With r2SCAN+rVV10, we obtain for P42/mnm IrO2(110) on P42/mnm SnO2(100) (remark: this method failed a lab check: work of separation) a work of separation W_sep of 0.897 J/m2.
Calculations on ScNiSn [Pnma] with r²SCAN yield an elastic shear modulus of 43 GPa and a Young's modulus E of 115 GPa.
Calculations on tetragonal CuAl₂(110)/cubic LaRu₂(111) with r2SCAN+rVV10 yield a work of separation W_sep of 3.61 J/m2, a minimum interfacial distance of 2.42 angstrom and a ΔΦ (film relative to the substrate) of 1.67 eV.
Calculations on triclinic Ca₂V₂O₇(001) on top of tetragonal CuInSe₂(110) with r2SCAN+rVV10 with HSE06 band edges yield a valence band lineup (film measured from the substrate) of -3.30 eV and a conduction band lineup (film measured from the substrate) of 0.465 eV.
With r2SCAN+rVV10, we obtain for Cu₃SiTe₄ [#121] a bulk modulus B_0 of 64 GPa.
Calculations on YMnC2 [Cmcm] with r²SCAN yield a relative mass increase Δm/m_0 for the first Al uptake step of 16.1 %.
With HSE06 with r2SCAN's spin-orbit shift, we obtain for MgBr2 on Bi2Se3 a calculated band gap of the bottom layer of 0.915 eV and a calculated band gap of the top layer of 5.90 eV.
With r2SCAN+rVV10, we obtain for hexagonal Ti₂AlC(0001)/cubic RbAu(110) (remark: this method failed a lab check: work of separation) a work of separation W_sep of 1.75 J/m2.